Computed values

Crystal & Space group & System & Method & Remark & Result \\
\hline
V2Mo2Al3 & R-3m & (0001) surface, 18.4 Å film & DFT-HSE06 & - & theoretical energy gap 0.0 eV \\
Sn$_7$Ge$_6$Si$_3$ & Pm & Sn-site In (site 1 of 7), substitution level 1/14 & r2SCAN+rVV10 & - & substitution energy 0.2 eV \\
NiVO$_4$ & C2/c & - & DFT-r2SCAN & - & a-axis length 5.500 Å; b lattice parameter 8.078 Å; cell parameter along the c axis 5.972 Å; density 4.354 g/cm³; mean nearest-neighbor separation 1.736 Å; lattice angle β of the conventional cell 93.42 ° \\
ZnBi2F12 & P-1 & sheet, 1 layer & HSE06+D3(BJ) & - & theoretical direct band gap 4.581 eV \\
Cs3CdCl5 & I4/mcm & In substituting for Cd, 1 in 4 & HLE16 & - & total spin moment per cell 1.006 Bohr magnetons; largest local spin magnetic moment μ$_{spin}$ 0.440 Bohr magnetons \\
SrMg$_2$I$_6$ & C2/m & two-dimensional (2D) nanosheet, 1L & r2SCAN+D3(BJ) & - & electron affinity χ 2.6 eV \\
TiSn$_3$S$_6$Se$_2$ & P3m1 & - & DFT (LDA) & - & theoretical max. energy gap near E$_F$ 0.253 eV; theoretical highest occupied to lowest unoccupied eigenvalue gap 0.253 eV \\
Mg$_3$LaAl$_8$ & P3 & neutral Al vacancy (site 1 of 4), 36-atom simulation cell, with respect to the elemental phases & DFT-r2SCAN & - & defect formation enthalpy ΔH$_f$ 0.7 eV \\
Zr$_4$SnSe$_5$Te$_5$ & P3m1 & neutral Se vacancy (site 1 of 5), 45-atom simulation cell, with respect to the elemental phases & r2SCAN+D3(BJ)-ATM & - & defect formation enthalpy ΔH$_f$ 3.7 eV \\
MgCuIn$_4$ & I4/mcm & Mg-site Li, substitution level 1/4 & TM & doubtful & DOS near E$_F$ (about ±0.4 eV) 0.322 states/eV per atom \\
Ga$_8$Te$_3$Se$_5$ & Pm & neutral antisite Se on the Te sublattice (site 2 of 3), 32-atom simulation cell, with respect to the elemental phases & DFT (LDA) & doubtful: it includes the strain energy of another functional's geometry & defect formation enthalpy ΔH$_f$ -0.5 eV \\
Sc$_4$GaTe$_2$Se & P2/m & - & DFT-r2SCAN & - & DOS near E$_F$ (about ±0.4 eV) 0.384 states/eV per atom \\
SiSn & I$\bar{4}$m2 & Sn-site Mg (next to 4 Sn), substitution level 1/25 & r2SCAN+D3(BJ)-ATM & - & DOS near E$_F$ (about ±0.4 eV) 0.128 states/eV per atom \\
BaTi4O6 & P4/mmm & Bi substituting for Ti (4-fold site), 1 in 12 & DFT-r2SCAN & - & DOS near E$_F$ (about ±0.4 eV) 0.398 states/eV per atom \\
V$_2$SnPtS$_7$Te & Cm & - & DFT (LDA) & - & magnetic moment 0.1 μB/atom \\
RhPt$_3$ (111) & Pm$\bar{3}$m & film 9.0 angstroms in thickness & DFT-HSE06 & - & theoretical energy gap 0.0 eV \\